When CdSn4Te5 (I4/m, no. 87) is calculated with r2SCAN+rVV10, the resistivity–mean free path product is 128.9 10⁻¹⁶ Ω m², the ρλ along the best axis is 123.2 10⁻¹⁶ Ω m², the ρλ along the worst axis is 142.0 10⁻¹⁶ Ω m² and the majority-minus-minority spin polarisation of the current is 0.00 %. When Fe3Co4Ga (Im-3m, no. 229) is calculated with r²SCAN, the resistivity–mean free path product is 16.3 10⁻¹⁶ Ω m², the ρλ along the best axis is 16.3 10⁻¹⁶ Ω m², the ρλ along the worst axis is 16.3 10⁻¹⁶ Ω m² and the majority-minus-minority spin polarisation of the current is 94 %. When Na5Al32Ge4 (P-4m2) is calculated with r2SCAN+rVV10, the resistivity–mean free path product is 13.3 10⁻¹⁶ Ω m², the ρλ along the best axis is 9.0 10⁻¹⁶ Ω m², the ρλ along the worst axis is 221.3 10⁻¹⁶ Ω m² and the majority-minus-minority spin polarisation of the current is 0.00 %. We ran r²SCAN on TaIr2 (Pnma, no. 62) and found that its resistivity–mean free path product is 16.3 10⁻¹⁶ Ω m², its ρλ along the best axis is 10.8 10⁻¹⁶ Ω m², its ρλ along the worst axis is 39.7 10⁻¹⁶ Ω m² and its majority-minus-minority spin polarisation of the current is 0.00 %. We ran r2SCAN+D4 on TaWSe4 (P-3m1, no. 164) and found that its resistivity–mean free path product is 30.8 10⁻¹⁶ Ω m², its ρλ along the best axis is 20.5 10⁻¹⁶ Ω m² and its majority-minus-minority spin polarisation of the current is 0.00 %. When U4Zr5C9 (C2/m) is calculated with r²SCAN, the resistivity–mean free path product is 29.8 10⁻¹⁶ Ω m², the ρλ along the best axis is 25.4 10⁻¹⁶ Ω m², the ρλ along the worst axis is 35.0 10⁻¹⁶ Ω m² and the majority-minus-minority spin polarisation of the current is 0.00 %.